Simulation summary

Within PBEsol ΔSCF on HSE06 geometries, an O atom (bonded to 2 Zn at 1.89 to 1.96 Å and 1 In at 2.01 Å; 4.7 Å from the defect's centre; 6.3 Å into the amorphous InGaZn4O7 from the interface) at N on O's site with added H (charge 0; 6.8 Å into the amorphous InGaZn4O7 from the interface) in a stack of a-Al₂O₃ on a-InGaZn₄O₇ (remark: atoms' shifts narrowly missed their lab check; one small model of the interface; includes a wider rearrangement of the stack) is found to have a core-level O 1s binding-energy shift (relative to the same atom without the defect) of -0.16 eV, an initial-state part of the O 1s shift (relative to the same atom without the defect) of -0.28 eV and a final-state (screening) part of the O 1s shift (relative to the same atom without the defect) of 0.12 eV.

Within r2SCAN ΔSCF, La on Al's site next to Zn on Al's site in α-Al2O3 (space group R-3c) (charge -1, atom: O with 2 Al at 1.78 to 1.88 Å, 1 Zn at 2.07 Å and 1 La at 2.12 Å, 2.1 Å from the defect) (remark: such values missed their lab check) is found to have a core-level O 1s binding-energy shift (relative to the perfect crystal) of -1.51 eV, an initial-state part of the O 1s shift (relative to the perfect crystal) of -1.19 eV and a final-state (screening) part of the O 1s shift (relative to the perfect crystal) of -0.32 eV.

In on Hf's site next to interstitial Li in monoclinic HfO2 (space group P21/c) (charge 0, atom: O with 2 Hf at 2.04 to 2.12 Å, 1 Li at 2.09 Å and 1 In at 2.17 Å, 2.1 Å from the defect) was studied in PBEsol ΔSCF on r2SCAN geometries (remark: such values missed their lab check), where its core-level O 1s binding-energy shift (relative to the same site in the perfect crystal) equals -0.18 eV and its core-level O 1s binding-energy shift (relative to the mean over O's sites in the perfect crystal) equals -0.41 eV.

An O atom (bonded to 1 N at 1.50 Å and 2 Si at 1.71 to 1.77 Å; bonded to the added N; 1.4 Å into the amorphous SiO2 from the interface) at an O vacancy with added N (charge +1; 1.6 Å into the amorphous SiO2 from the interface) in a stack of bilayer model 2 of a-SiO₂ on top of a-InGaZnO₄ was studied in PBEsol ΔSCF on HSE06 geometries (remark: atoms' shifts narrowly missed their lab check; one small model of the interface; a final state kept from drawing electrons into an empty level; includes this model's interface dipole), where its core-level O 1s binding-energy shift (relative to the mean line inside the amorphous InGaZnO4 without the defect) equals 4.00 eV, its initial-state part of the O 1s shift (relative to the mean line inside the amorphous InGaZnO4 without the defect) equals 2.93 eV and its final-state (screening) part of the O 1s shift (relative to the mean line inside the amorphous InGaZnO4 without the defect) equals 1.07 eV.

An O atom (neighbours Ga at 1.84 Å (which has 4 O), Ga at 1.96 Å (5 O), In at 2.12 Å (5 O)) in a-In-Ga-O (cation ratio In:Ga = 1:5) (melt-quench model no. 7, without defects) was studied in HSE06 ΔSCF on r2SCAN geometries (remark: not checked against measurements; a learned potential made the glass), where its core-level O 1s binding-energy shift (relative to its element's mean in the defect-free film) equals -0.25 eV.

The (Mg(Zr)–Mg(Zr)) defect complex in monoclinic zirconia (charge -2, atom: O with 1 O at 1.49 Å, 1 Mg at 2.04 Å and 1 Zr at 2.23 Å, 2.0 Å from the defect) was studied in PBEsol ΔSCF on r2SCAN geometries (remark: such values missed their lab check), where its core-level O 1s binding-energy shift (relative to the same site in the perfect crystal) equals 1.73 eV and its core-level O 1s binding-energy shift (relative to the mean over O's sites in the perfect crystal) equals 1.51 eV.

An O atom (bonded to 3 Hf at 2.02 to 2.20 Å; 2.4 Å from the defect's centre; 3.2 Å into the monoclinic HfO2(001) from the electrode's outer plane) at an O vacancy (0.9 Å outside the electrode's outer plane) in a stack of (001)-oriented monoclinic HfO₂ between two (111)-oriented TiN electrodes was studied in r2SCAN ΔSCF (remark: atoms' shifts narrowly missed their lab check; one small model of the interface; the shift's zero is unsure by a few tenths of an eV), where its core-level O 1s binding-energy shift (relative to the mean line 3 to 5.5 Å from the metal in the monoclinic HfO2(001) without the defect) equals -0.30 eV.

Within r2SCAN ΔSCF, an O atom (neighbours Ga at 1.86 Å (which has 5 O), Ga at 1.88 Å (4 O), Ga at 2.01 Å (4 O); 2.1 Å from the defect) at an O vacancy (charge +2; the missing O was bonded to 3 Ga; nearest metals Ga at 1.9 Å, Ga at 2.2 Å, Ga at 2.9 Å, Ga at 3.0 Å and Ga at 3.2 Å) in amorphous Ga₂O₃ (remark: not checked against measurements; a learned potential made the glass; includes a lasting rearrangement of the glass; without the cell's charged background, about 0.2 eV higher per unit of positive charge) is found to have a core-level O 1s binding-energy shift (relative to its element's mean in the defect-free film) of 0.64 eV.

An O atom (bonded to 2 Ga at 1.83 to 2.12 Å and 2 Zn at 2.00 to 2.03 Å; 1.8 Å from the defect's centre; 3.8 Å into the amorphous InGaZnO4 from the interface) at an O vacancy (charge +2; 3.9 Å into the amorphous InGaZnO4 from the interface) in a stack of a-Al₂O₃ on a-InGaZnO₄ was studied in HSE06 ΔSCF (remark: atoms' shifts narrowly missed their lab check; one small model of the interface; includes a wider rearrangement of the stack; an unsure alignment), where its core-level O 1s binding-energy shift (relative to the mean line inside the amorphous InGaZnO4 without the defect) equals 0.42 eV.

Within HSE06 ΔSCF on r2SCAN geometries, an O atom (neighbours Zn at 1.98 Å (which has 4 O), In at 2.19 Å (5 O), In at 2.30 Å (4 O), In at 2.34 Å (6 O); 3.65 Å from the defect) at an O vacancy (charge 0; the missing O was bonded to 2 In and 2 Zn; nearest metals Zn at 1.5 Å, In at 1.9 Å, In at 2.0 Å, Zn at 2.9 Å and Zn at 3.5 Å) in In-Ga-Zn oxide (amorphous, 5:1:3 metal atomic ratio) (remark: not checked against measurements; a learned potential made the glass; the structure isn't a minimum in HSE06) is found to have a core-level O 1s binding-energy shift (relative to its element's mean in the defect-free film) of -0.26 eV.

Within r2SCAN ΔSCF on r2SCAN+rVV10 geometries, an O atom (in CH2O; bonded to C, and to Si of the surface) of reacted HCHO (inserted into a surface Si-Si bond) on Cl-covered Si(100)-p(2×1) with all dimers doubly occupied (one Cl per dimer Si) (adsorbed at a surface density of 0.85 × 10¹⁴ per cm²) (remark: not checked against measurements; other products may be lower) is found to have a core-level O 1s binding-energy shift (relative to O bonded to C in gaseous HCHO) of -2.09 eV, an initial-state part of the O 1s shift (relative to O bonded to C in gaseous HCHO) of 1.06 eV and a final-state (screening) part of the O 1s shift (relative to O bonded to C in gaseous HCHO) of -3.15 eV.